## Y<sub>4</sub>O<sub>4</sub>I<sub>3</sub>Br in Cm
r²SCAN+D3(BJ) results
electron band mass: 1.22 m0

## In<sub>2</sub>AlGaSSe<sub>3</sub> in Cm
r²SCAN+D3(BJ)-ATM+SOC results
remark: doubtful
electron band mass: 0.19 m0

## BaCdBiH in P3m1
DFT (LDA) results
electron band mass: 0.07 m0

## Pb3ZnSeTe3 in Amm2
HLE16 results
remark: doubtful
electron band mass: 0.31 m0

## FeOsC<sub>8</sub>O<sub>8</sub> in C2/m
rVV10 results
remark: doubtful
electron band mass: 2.07 m0

## Li<sub>5</sub>NI<sub>2</sub> in Immm
DFT (PBEsol) results
remark: doubtful
electron band mass: 0.43 m0

## RbScC<sub>2</sub>O<sub>6</sub> in R-3
DFT (LDA) results
electron band mass: 0.98 m0

## HgBe<sub>7</sub>S<sub>5</sub>Se<sub>3</sub> in P3m1
hybrid DFT (HSE06) results
electron band mass: 0.90 m0

## Cd<sub>5</sub>SnS<sub>5</sub>Te in P3m1
DFT (r2SCAN) results
remark: doubtful: the gap is so narrow that the bands may be inverted
electron band mass: 0.12 m0

## Zn<sub>4</sub>SSe<sub>2</sub>Te in Cm
optB88-vdW results
electron band mass: 0.10 m0

## AgBSe<sub>2</sub> in I-42d
DFT (PBEsol) results
electron band mass: 0.37 m0

## RbMg<sub>4</sub>P<sub>3</sub> in P4/mmm
TASK results
electron band mass: 0.41 m0

## Li<sub>2</sub>HgS<sub>2</sub> in I4/mmm
SCAN results
electron band mass: 0.41 m0

## LiTiRhSi in F-43m
TASK results
electron band mass: 0.73 m0

## RbIF6 in R-3m
optB88-vdW results
remark: doubtful
electron band mass: 3.43 m0

## CaB<sub>2</sub>TiO<sub>6</sub> in R-3c
HISS+SOC results
remark: doubtful
electron band mass: 3.67 m0

## Hf3S4Se2 in P3m1
r²SCAN+D3(BJ) results
electron band mass: 0.60 m0

## Ga<sub>5</sub>N<sub>3</sub>O<sub>3</sub> in Pmm2
MS0 results
electron band mass: 0.23 m0

## Ba2CuAgCd2S5 in Cm
HISS results
electron band mass: 0.27 m0

## Cs2Li2SeTe in P4mm
vdW-DF results
electron band mass: 0.26 m0

## In<sub>2</sub>SeBr<sub>4</sub> in I4/mmm
rev-vdW-DF2 results
remark: doubtful
electron band mass: 0.58 m0

## CdHg2Zn2Te5 in R3m
DFT (r2SCAN) results
electron band mass: 0.04 m0

## RbInBr6 in P1
mBEEF results
remark: doubtful
electron band mass: 2.44 m0

## Sr<sub>6</sub>GeO<sub>8</sub> in Fm-3m
DFT (r2SCAN) results
electron band mass: 0.39 m0